gas-phase reaction CH3NC(CH3)NCO → CH3NCCH2 + NHCO
functional: transition-state theory on ωB97M-V with Lindemann falloff
remark: this method missed its lab check on main-group rates
log10 of the pressure-dependent rate constant in s⁻¹ at 300 °C and 100 Pa of N2: -2.6

fluorine substituting for oxygen in amorphous indium gallium oxide with In:Ga = 1:5, O site, originally CN = 3 with r(O–Ga) = 1.83, 1.95, 1.95 Å, EC − EF = 0, w.r.t. ½F2 and ½O2
functional: r²SCAN
remark: a learned potential made the glass; not checked against measurements; one site in one model
formation energy of the defect in the +1 charge state: -0.76 eV

amorphous indium-gallium oxide (3:1 In:Ga), O atom (bonded to 2 In and 1 Ga; 2.96 Å from the defect) at an O vacancy holding one H (charge +1; as H on metal; the missing O was bonded to 2 In and 1 Ga; nearest metals Ga at 1.8 Å, In at 2.6 Å, In at 2.6 Å, Ga at 2.9 Å and In at 3.6 Å)
functional: LAK on r²SCAN geometries
remark: such values missed their lab check; a learned potential made the glass
¹⁷O quadrupole coupling C_Q (eQV_zz/h): 3.47 MHz

gas-phase dissociation HfCl3(OEt) → HfCl3 + OEt
functional: ωB97M-V//ωB97X-D3(BJ)
remark: not checked against measurements; a structure keeps a stray imaginary mode
BDE(0 K): 5.34 eV

α-quartz SiO2 in P3221, B on Si's site next to S on O's site, charge -1, C1 symmetry
functional: HSE06 at r²SCAN's lattice
mean separation of the defect's boron atom from 3 neighbouring oxygen atoms: 1.437 angstrom

CaPdCd in Pnma, structure optimized with r2SCAN, axes chosen so that c > a > b
functional: r²SCAN
ballistic-limit conductance per cross-sectional area, current crossing the (001) plane: 0.477 ×10¹⁵ S/m²
ballistic-limit conductance per cross-sectional area, current crossing the (100) plane: 0.439 ×10¹⁵ S/m²
ballistic-limit conductance per cross-sectional area, current crossing the (010) plane: 0.467 ×10¹⁵ S/m²
ballistic-limit conductance per cross-sectional area, current crossing the (110) plane: 0.501 ×10¹⁵ S/m²
ballistic-limit conductance per cross-sectional area, current crossing the (101) plane: 0.451 ×10¹⁵ S/m²
ballistic-limit conductance per cross-sectional area, current crossing the (011) plane: 0.490 ×10¹⁵ S/m²

substrate-free HfO2 film 5 cation layers thick, cut parallel to the (011) plane of the antipolar Pbca crystal, Miller indices referred to a 10.0 × 5.2 × 5.0 Å cell, clean surface
functional: one-shot HSE06 on r²SCAN+rVV10 orbitals and geometries
remark: not checked against measurements
E(parent bulk) − E(monoclinic P21/c bulk): 56.9 meV per cation

the product complex of the gas-phase ligand exchange NbBr5 + AlH(CH3)2 → NbHBr4 + Al(CH3)2Br, singlet
functional: ωB97X-D3(BJ)
S − S(separated reactants) at 298 K and 1 bar: -162.6 J/(mol K)
length of the additional Br-Al bond between the two reactants: 2.45 angstrom
Mayer bond order of the extra bromine–aluminum bond connecting the two reactant fragments: 0.57
Hirshfeld group charge Q of the atoms originating from the first reactant: 0.06 e

adsorbate-free W(110), C atom (in C8H10O2Ru; bonded to O and Ru, and to 2 W of the surface) of the adsorbed product of the step Ru(dmbd)(CO)3 → Ru(dmbd)(CO)2* + CO* (dmbd = 2,3-dimethylbutadiene), adsorbate coverage of 0.88 per nm²
functional: RPBE ΔSCF on r²SCAN+rVV10 geometries
remark: its lab check passed, but had no case like this; the product may have lower forms
C 1s core-level binding energy relative to EF (calibrated against one experimental peak): 284.97 eV

zinc(II) oxide (ZnO), Zn vacancy, direction-averaged, defect charge -2, carrier-phonon scattering not included
functional: r²SCAN + T-matrix and Boltzmann transport
remark: this method missed its lab check on dopants that give free carriers; the defect's scattering is probably a little low; a lower structure may have been missed; this charge state may not be the stable one; rough, as an atom is too loosely held to be harmonic
lattice thermal conductivity at room temperature for a defect concentration of 1 × 10¹⁷ cm⁻³: 48.0 W/m-K
lattice thermal conductivity κL (300 K, 1e18 defects/cm³): 47.1 W/m-K
lattice thermal conductivity (LTC) with 1 × 10^19 defects/cm^3 at room temperature: 41.0 W/m-K
kph (300 K, defect conc. 1e20 cm⁻³): 22.6 W/m-K
lattice thermal conductivity κL (300 K, 1e21 defects/cm³): 7.14 W/m-K

gas-phase MoOF4 fragmenting into MoF4 and atomic oxygen
functional: CCSD(T)//ωB97X-D3(BJ)
remark: not checked against measurements; some of this molecule's thresholds have a large triples correction
BDE(0 K): 6.01 eV

Cl adlayer on δ-Ni2Si (100) with Ni termination, indexed with b < a < c, cell cross-section 1.05 nm^2
functional: optB88-vdW//rev-vdW-DF2
remark: not checked against measurements; the surface itself rearranges
mean reaction energy per adsorbate for forming the adlayer from Cl2(g), at 9.6 nm⁻²: -1.61 eV